DFT results

At the HSE06 level, an O vacancy close to the o-HfO2(100)/a-Al2O3 heterointerface (5.1 Å into the amorphous Al2O3 from interface 2, at a site bonded to 3 Al) (remark: one site in one model; shallow levels aren't counted; a lower structure may be missing) shows a stable charge with the Fermi level at the VBM of orthorhombic HfO2 of 2 e and a stable charge with the Fermi level at the CBM of orthorhombic HfO2 of 0.00 e.
At the HSE06 level, O interstitial defect in the vicinity of the orthorhombic HfO2(100)/a-SiO2 interface (5.6 Å into the orthorhombic HfO2 from interface 2, bonded to 3 Hf + 1 O at charge 0, bonded to 3 Hf at charge -2) (remark: one site in one model; shallow levels aren't counted) shows a stable charge with the Fermi level at the VBM of orthorhombic HfO2 of 0.00 e and a stable charge with the Fermi level at the CBM of orthorhombic HfO2 of -2 e.